{"formula": "a-SiO2 slab with a surface OH concentration of 4.1 per nm²", "case": "reaction O-H* + O-BF2* → (O)2BF* + HF (later ligand exchange; following O-H* + BF3 → O-BF2* + HF; the grafted B is bonded to one O and one OH of the surface), computational cell spanning 1.45 nm^2", "xc": "rev-vdW-DF2//r2SCAN+rVV10", "remark": "r2SCAN+rVV10 missed its lab check on barriers; one patch of a glass that a learned potential made", "activation energy [eV]": 0.96, "Ea,rev (from adsorbed products) [eV]": 0.53}